r2SCAN gives HfZrFeRh [F4̄3m, no. 216] a reflectance (450 nm) of 50 %, a reflectance (550 nm) of 52 %, a reflectance (633 nm) of 49 % and a reflectance (650 nm) of 49 %.